Calculated properties

Ag2In2GeO6 [C2/m]
functional: mBEEF
remark: doubtful: it includes the strain energy of another functional's geometry
ΔHf: -1.4 eV per atom

TaSn3S8 [P-3m1], neutral S vacancy (site 1 of 4), 36-atom cell
functional: LDA
density of states within about 0.4 eV of the Fermi energy: 0.176 states/eV per atom

Rb2PdPtO4 [Amm2], (010) surface, 4.9 Å film
functional: r²SCAN
density of states within about 0.2 eV of the Fermi energy: 0.716 states/eV per atom

PdAuCuSn2, (11-20)-oriented slab, thickness t ≈ 9 Å (ordered-cell indices), Bi substitution at the outermost Sn sites
functional: HSE
density of states within about 0.2 eV of the Fermi energy: 0.274 states/eV per atom

HfCoAl2 [Cmcm], (001) surface, 13.2 Å film
functional: LDA
density of states within about 0.2 eV of the Fermi energy: 0.486 states/eV per atom

(100) AuCu5 surface [Cmmm, #65], t_film = 11.0 Å
functional: r2SCAN+D3(BJ)+SOC
work function Φ: 4.7 eV

SnGe4Si [Cm, #8]
functional: GAM
calculated electronic band gap: 0.3 eV

PtTa2S4Se2, Br replacing Se in a sheet, 1 of 10 replaced
functional: PET-OMat-S (machine-learned potential)
substitution energy: 0.1 eV